First-principles data

| Crystal | Symmetry | System | Functional | Remark | Result |
|---|---|---|---|---|---|
| ZrTi2Nb6 | C2/m | (001) surface, 14.0 Å film | hybrid DFT (HSE06) | - | electronic DOS in a window of about ±0.2 eV centered on the Fermi energy 1.156 states/eV per atom |
| InVSe2 | P-6m2 | (11-20) surface, 6.6 Å film | HISS | - | electronic DOS in a window of about ±0.2 eV centered on the Fermi energy 0.223 states/eV per atom |
| Mg₄Ir₂GeSi | P6̄m2 | (112̄0) facet, thickness t = 10.5 Å | DFT (LDA) | - | electronic DOS in a window of about ±0.2 eV centered on the Fermi energy 0.443 states/eV per atom |
| NbAu₂ | I4/mmm | (001) facet, thickness t = 6.0 Å | DFT (r2SCAN) | doubtful | electronic DOS in a window of about ±0.2 eV centered on the Fermi energy 1.130 states/eV per atom |
| Nb₂RhS₆ | C2/m | two-dimensional structure, number of layers: 2 | rVV10 | - | electronic DOS in a window of about ±0.2 eV centered on the Fermi energy 0.310 states/eV per atom |
| Sc₃RuAl₃Sn₂ | P6̄2m | (101̄0) facet, thickness t = 6.0 Å | DFT (PBEsol) | - | electronic DOS in a window of about ±0.2 eV centered on the Fermi energy 0.787 states/eV per atom |
| Ca₂Ni₂Zn | Immm | (100) facet, thickness t = 6.1 Å | DFT (PBEsol) | doubtful | electronic DOS in a window of about ±0.2 eV centered on the Fermi energy 0.560 states/eV per atom |
| GdPdAl | P6̄2m | - | hybrid DFT (HSE06) | - | electronic DOS in a window of about ±0.2 eV centered on the Fermi energy 0.492 states/eV per atom; degree of spin polarisation around EF 9.29 %; largest single-site spin moment (m_max) 7.176 Bohr magnetons |
| SrMg2InGe | I4mm | (100) surface, 9.1 Å film | hybrid DFT (HSE06) | doubtful | electronic DOS in a window of about ±0.2 eV centered on the Fermi energy 0.322 states/eV per atom |
| Au3Sb2 | Ibam | (010) surface, 11.3 Å film | DFT (PBEsol) | - | electronic DOS in a window of about ±0.2 eV centered on the Fermi energy 0.430 states/eV per atom |
| Ca₂Cu₂Sn | C2/c | (010) facet, thickness t = 11.2 Å | DFT (PBEsol) | - | electronic DOS in a window of about ±0.2 eV centered on the Fermi energy 0.404 states/eV per atom |
| ZrPd₂Cu | Pmmn | (100) facet, thickness t = 6.8 Å | HISS+SOC | - | electronic DOS in a window of about ±0.2 eV centered on the Fermi energy 0.237 states/eV per atom |
| ordered HfAs₀.₅P₀.₅ | P6₃/mmc | (112̄0) facet, thickness t = 5.5 Å | DFT (LDA) | - | electronic DOS in a window of about ±0.2 eV centered on the Fermi energy 0.424 states/eV per atom |
| HfNbSn₂S₈ | Pm | two-dimensional structure, 1-layer-thick film | r2SCAN+SOC | - | electronic DOS in a window of about ±0.2 eV centered on the Fermi energy 0.348 states/eV per atom |
| MnIr4 | I4/m | - | DFT (PBEsol) | not the ground state | electronic DOS in a window of about ±0.2 eV centered on the Fermi energy 1.017 states/eV per atom; degree of spin polarisation around EF 10.85 %; largest single-site spin moment (m_max) 2.086 Bohr magnetons |
| Fe₂Co₃Ni₂ | R3m | (112̄0) facet, thickness t = 6.2 Å | DFT (r2SCAN) | - | electronic DOS in a window of about ±0.2 eV centered on the Fermi energy 0.808 states/eV per atom; degree of spin polarisation around EF -61.34 %; largest single-site spin moment (m_max) 3.261 Bohr magnetons |
| NbPd₇ | I4/mmm | (100) facet, thickness t = 5.9 Å | DFT (r2SCAN) | - | electronic DOS in a window of about ±0.2 eV centered on the Fermi energy 0.822 states/eV per atom |
| YCu2Si2 | - | (100) film, about 8 Å thick, with Ag for the outermost Cu | hybrid DFT (HSE06) | - | electronic DOS in a window of about ±0.2 eV centered on the Fermi energy 0.311 states/eV per atom |
| HfZr₂Se₂Te₄ | Cm | two-dimensional structure, 1-layer-thick film | rVV10 | - | electronic DOS in a window of about ±0.2 eV centered on the Fermi energy 0.252 states/eV per atom |
| HfZrAsP | P-3m1 | - | DFT (PBEsol) | - | electronic DOS in a window of about ±0.2 eV centered on the Fermi energy 0.244 states/eV per atom; Hill-averaged shear modulus GH 82.03 GPa; E_VRH 206.5 GPa; c11 210.8 GPa; c12 98.22 GPa; c13 106.3 GPa |
| VPtGa | I4mm | (110) surface, 9.8 Å film | r2SCAN+SOC | - | electronic DOS in a window of about ±0.2 eV centered on the Fermi energy 0.682 states/eV per atom |
| Rh8Pd | I4/mmm | (110) surface, 11.4 Å film | DFT (PBEsol) | - | electronic DOS in a window of about ±0.2 eV centered on the Fermi energy 1.570 states/eV per atom |
| dihafnium selenide (Hf₂Se) | - | (0001)-cut slab, ca. 12 Å thick, outermost hafnium exchanged for tin | r2SCAN+SOC | - | electronic DOS in a window of about ±0.2 eV centered on the Fermi energy 0.347 states/eV per atom |
| Ti₃FeIr₂ | P4/mmm | (101) facet, thickness t = 14.0 Å | r2SCAN+rVV10 | - | electronic DOS in a window of about ±0.2 eV centered on the Fermi energy 0.661 states/eV per atom |